DFT results

We ran HSE06 on SrO2 (I4/mmm) and found that its calculated least direct gap is 4.59 eV, its density is 4.73 g/cm³ and its energy above competing phases is 27 meV/atom. Experimentally, SrO2 (I4/mmm) has a density of 4.78 g/cm³. When Ag2CdSiTe2Se2 (No. 5) is calculated with r2SCAN+rVV10, the bulk modulus is 45 GPa. We ran HSE06 on CaZnAsN3 (No. 9) and found that its calculated least direct gap is 3.77 eV, its calculated band gap with spin-orbit coupling is 3.62 eV, its density is 4.70 g/cm³ and its energy above competing phases is 141 meV/atom. When α-PbO2-type GeO2 (No. 60) is calculated with DD-r2SCANH with spin-orbit coupling, the excess of the least direct gap over the band gap by DD-r2SCANH is 0.00 eV. We ran HSE06 on Heusler Cu2TiIn (Fm-3m) and found that its formation energy is -0.14 eV/atom. When the (100) Ba4TiN4 surface (No. 2) is calculated with r²SCAN (remark: perhaps lowered by a distortion), the surface energy is 0.56 J/m2. When La3N4H3 (No. 10) is calculated with r²SCAN, the formation energy is -1.07 eV/atom. We ran HSE06 on In8W7Se14S8 (P-6) and found that its calculated least direct gap is 0.91 eV and its calculated band gap with spin-orbit coupling is 0.60 eV. We ran r²SCAN on Ta4W5Re3C8N4 (Imm2) and found that its shear modulus is 279 GPa and its Young's modulus is 678 GPa. We ran r2SCAN+U on Zn6Ni23FeO30 (No. 8) and found that its largest atomic moment is 3.41 μB, its magnetisation is 0.13 T and its lead of parallel spins over the best other order is -82 meV per magnetic atom. When SmTc2Ge2 (No. 139) is calculated with r²SCAN, the formation energy is -0.48 eV/atom. When the (01-13) surface of BiCu2SbS4 (P3m1) is calculated with r2SCAN+D4, the surface energy is 0.43 J/m2.